Simulation summary

When a (1 0 0) slab of In6Se7 (P21/m) (terminated by a half layer of Se over In, In, In, Se, 2 Se, a half layer of Se and In) is calculated with r2SCAN+rVV10, the Δz of surface Se (positive away from the slab center) is -0.09 Å.
When a (0 0 1) slab of cotunnite-type calcium dihydride (Pnma) (terminated by H over Ca) is calculated with r2SCAN meta-GGA, the Δz of surface H (positive away from the slab center) is -0.14 Å.
When the (01-12) surface of LaY2Ni9 (R-3m) (ending in 3 Ni over Y) is calculated with r2SCAN meta-GGA, the Δz of surface Ni (positive away from the slab center) is -0.22 Å.
When a (0 0 1) slab of K6Ti2O7 (P21/c) (terminated by O over K and TiO) is calculated with r2SCAN meta-GGA, the Δz of surface O (positive away from the slab center) is -0.09 Å.
We ran r2SCAN meta-GGA on a (10-11) slab of LaIr3 (R-3m) (terminated by a half layer of La over Ir) and found that its Δz of surface La (positive away from the slab center) is -0.30 Å.
When a (0 1 0) slab of Ba3SnP3 (P21/c) (terminated by Ba over P) is calculated with r2SCAN+rVV10, the Δz of surface Ba (positive away from the slab center) is -0.08 Å.
When a (0001) slab of terbium(III) hydride (P-3c1) (terminated by 3 H over H) is calculated with r2SCAN meta-GGA, the Δz of surface H (positive away from the slab center) is 0.00 Å.
When a (1 0 1) slab of LaSbTe (P4/nmm) (terminated by Te over Sb) is calculated with r2SCAN+rVV10, the Δz of surface Te (positive away from the slab center) is 0.11 Å.
We ran r2SCAN+U on a (1 1 0) slab of Rb2NaCoF6 (Immm) (terminated by a half layer of Rb over F) and found that its Δz of surface Rb (positive away from the slab center) is -0.22 Å.
We ran r2SCAN meta-GGA on the (11-20) surface of Cu6Ge (R-3m) (ending in Cu6Ge over Cu6Ge) and found that its Δz of surface Cu (positive away from the slab center) is -0.07 Å and its Δz of surface Ge (positive away from the slab center) is 0.27 Å.
When a (1 0 1) slab of Pt3Ga (I4/mcm) (terminated by Pt over PtGa) is calculated with r2SCAN meta-GGA, the Δz of surface Pt (positive away from the slab center) is -0.10 Å.
We ran r2SCAN meta-GGA on a (0 1 0) slab of LaRu2B2 (Fddd) (terminated by B over LaRu2) and found that its Δz of surface B (positive away from the slab center) is -0.32 Å.